hybrid DFT (HSE06) gives BaIr2Cu (R3m) (-3.6% biaxial strain in the (0001) plane) a computed energy band gap of 0.00 eV. DFT-PBEsol predicts that Ba<sub>2</sub>La<sub>2</sub>O<sub>2</sub>Se<sub>3</sub> (C2/m) has an average electronic part of the relative permittivity of 5.702 and a static refractive index n(0) averaged over directions of 2.388. DFT (LDA) gives ordered AlP<sub>0.75</sub>As<sub>0.25</sub> (Amm2) a computed direct gap E<sub>g</sub>,dir of 1.351 eV. DFT (LDA) gives Y2Pt2In (Immm) (remark: without LO-TO splitting) a highest optical phonon frequency at Γ of 195 1/cm. hybrid DFT (HSE06) predicts that MgCdSSe (P3m1) (-1% biaxial strain in the (0001) plane) has a computed energy band gap of 2.36 eV. DFT (LDA) predicts that Ru<sub>2</sub>InSn (P4/mmm) (remark: without LO-TO splitting) has a highest optical phonon frequency at Γ of 234 1/cm. DFT-PBEsol gives PbCdSn<sub>2</sub>S<sub>4</sub> (P2/m) a K<sub>0</sub> of 64 GPa. PET-OMAD-S (machine-learned potential) gives PtSe (R3m) (+1% biaxial strain in the (0001) plane) a volume of 19.0 Å^3/atom. DFT-PBEsol gives Ni<sub>3</sub>Ag<sub>3</sub>O<sub>4</sub> (R-3m) (remark: doubtful) a volume of 13.5 Å^3/atom. MACE-MPA-0 (machine-learned potential) predicts that spinel cadmium indate (+2.4% biaxial strain in the (111) plane) has an energy relative to the unstrained structure of 10.83 meV per atom and a half-trace of the in-plane stress tensor (compression negative) of 4.856 GPa. hybrid DFT (HSE06) predicts that ordered Na<sub>0.5</sub>Li<sub>0.5</sub>BeSb (P-3m1) (+3.6% uniaxial strain along [11-20]) has a volume of 20.2 Å^3/atom. BEEF-vdW gives Ti<sub>3</sub>S<sub>2</sub>Se<sub>2</sub>Te<sub>2</sub> (P3m1) a volume of 24.6 Å^3/atom. DFT (r2SCAN) predicts that ordered Ba<sub>0.5</sub>Ca<sub>0.5</sub>Te (R3m) has a volume of 38.0 Å^3/atom. r2SCAN+rVV10 gives calcium thioaluminate (R-3m) (remark: doubtful: it includes the strain energy of another functional's geometry) an enthalpy of formation of -1.58 eV per atom. DFT-PBEsol predicts that LaPd<sub>2</sub>Ga (R-3m) has a lowest q = 0 optical phonon frequency ν<sub>opt</sub> (minus sign if imaginary) of 89.53 1/cm, a basal-plane ρ<sub>e</sub>-ph at room temperature of 14.12 μΩ cm, an e-ph resistivity at room temperature (I ∥ c) of 41.63 μΩ cm, a dimensionless electron–phonon coupling λ<sub>el</sub>-ph of 0.427 and a mean free path l<sub>e</sub> of conduction electrons at room temperature of 6.924 nm. DFT-PBEsol gives Mg2ZnO3 (Immm) a lowest q = 0 optical phonon frequency ν<sub>opt</sub> (minus sign if imaginary) of 158.5 1/cm, a lattice thermal conductivity (κ<sub>xx</sub> + κ<sub>yy</sub> + κ<sub>zz</sub>)/3 at room temperature of 16.60 W/m·K and a κ<sub>l</sub>,avg (300 K, no isotope scattering) of 17.00 W/m·K.